Computed values

Ti5N2 (C2/c) by r²SCAN → MCIA on AlN(0001) (mismatch ≤ 2%) 201 Å², in-plane strain for the best simple epitaxial match to (0001)-oriented AlN 8.5 %